DFT results

r2SCAN gives vanadium incorporated on the Ti sublattice (next to 4 Mo, 6 Si and 2 Ti) in ordered TiW0.5Mo0.5Si2 in #25 (1 in 8) (remark: doubtful: it includes the strain energy of another functional's geometry) a substitution energy E_sub of 0.55 eV.
r2SCAN+rVV10 predicts that In incorporated on the Bi sublattice in Li2MgBi in #123 (1 in 8) (remark: doubtful) has a substitution energy E_sub of 1.05 eV.
r2SCAN+D3(BJ)-ATM gives Cl incorporated on the Te sublattice (site 2 of 2) in ordered Cd0.4Zn0.6S0.6Te0.4 in #160 (1 in 8) (remark: doubtful) a substitution energy E_sub of 0.47 eV.
PBE+D3(BJ) gives Cl incorporated on the S sublattice (site 1 of 2) in SnSSe in #156 (1 in 8) a substitution energy E_sub of -0.34 eV.
rev-vdW-DF2 gives an In substitutional in germanium in #164 (under -2% of biaxial strain in the (0001) plane, 1 in 36) (remark: doubtful: it includes the strain energy of another functional's geometry) a substitution energy E_sub of 0.74 eV.
r2SCAN gives Pd substituting for Pt in Pt in Fm-3m (1 in 27) a substitution energy E_sub of -0.13 eV.
PBEsol predicts that Te incorporated on the Cl sublattice in caesium silver antimony chloride in #139 (1 in 18) has a substitution energy E_sub of 2.63 eV.
LDA gives P substituting for Si in diamond cubic Si in Fd-3m (1 in 54) (remark: doubtful: it includes the strain energy of another functional's geometry) a substitution energy E_sub of 0.09 eV.
PBEsol gives Cd incorporated on the Al sublattice (site 2 of 3) in MoAl5 in #182 (1 in 30) a substitution energy E_sub of 1.27 eV.
PET-OMAD-S (machine-learned potential) gives Bi incorporated on the Sn sublattice (next to 4 Si) in Sn2Ge3Si7 in #156 (1 in 6) a substitution energy E_sub of 0.91 eV.
MACE-MPA-0 (machine-learned potential) predicts that Hf incorporated on the Sc sublattice (site 2 of 2) in YSc2Al2N5 in #160 (1 in 8) has a substitution energy E_sub of -0.64 eV.
PET-OMat-S (machine-learned potential) predicts that Au substituting for Pd in Heusler LiPd2Ge in Fm-3m (1 in 16) has a substitution energy E_sub of 0.75 eV.
PBE gives O substituting for P (next to 2 Al and 2 Ga) in AlGa2P2As in Imm2 (1 in 10) a substitution energy E_sub of -1.07 eV.
r2SCAN predicts that O incorporated on the S sublattice in iron diindium tetrasulfide in #141 (1 in 16) (remark: doubtful: it includes the strain energy of another functional's geometry) has a substitution energy E_sub of -1.03 eV.
PBEsol predicts that Cd incorporated on the Na sublattice in rhombohedral sodium metaniobate in #161 (1 in 8) (remark: doubtful: it includes the strain energy of another functional's geometry) has a substitution energy E_sub of 2.38 eV.
PBEsol predicts that B substituting for Si (site 2 of 2) in SnSi2N4 in P21/m (1 in 8) has a substitution energy E_sub of 3.01 eV.
r2SCAN predicts that Se substituting for Cl (site 2 of 4) in KFeCl4 in P21/c (1 in 16) has a substitution energy E_sub of 2.53 eV.
LDA predicts that As incorporated on the Si sublattice (next to 2 Co, 2 Ni and 6 Si) in CoNi3Si8 in #65 (1 in 16) has a substitution energy E_sub of 1.11 eV.
optB88-vdW predicts that F incorporated on the O sublattice (next to 2 Ti) in Ba3ZrTi2O9 in #35 (1 in 18) (remark: doubtful: it includes the strain energy of another functional's geometry) has a substitution energy E_sub of -0.17 eV.
PBE+D3(BJ) gives Cl incorporated on the O sublattice in montroydite (mercury monoxide) (1 in 16) (remark: doubtful) a substitution energy E_sub of 1.03 eV.
PBE gives Ga incorporated on the Si sublattice in zinc orthosilicate phase II (1 in 4) a substitution energy E_sub of 5.15 eV.
LDA gives Ge incorporated on the Ga sublattice in ScGaAl2O6 in #146 (1 in 4) (remark: doubtful: it includes the strain energy of another functional's geometry) a substitution energy E_sub of 2.50 eV.
SevenNet-l3i5 (machine-learned potential) predicts that F incorporated on the O sublattice (next to 1 Cd, 1 Ga and 2 In) in CdInGaO4 in #74 (1 in 16) has a substitution energy E_sub of -0.63 eV.
r2SCAN predicts that Mg substituting for Sn in Si2GeSn in R3m (1 in 7) (remark: doubtful) has a substitution energy E_sub of 1.37 eV.